DFT results

compound & symmetry & system & functional & result & experiment \\
\hline
In2O3 & P63/mmc & - & DFT (PBEsol) & formation energy per atom -1.59 eV per atom & In2O3 (Ia-3): formation enthalpy -222.47 kcal/mol (298 K) \\
Fe₂Mn₂Ni & I4mm, no. 107 & +1% axial strain in the [001] direction & DFT-LDA & DOS within ~0.2 eV of EF 1.225 states/eV per atom; near-EF spin polarization -37.21 %; highest spin moment of any atom 3.416 Bohr magnetons & - \\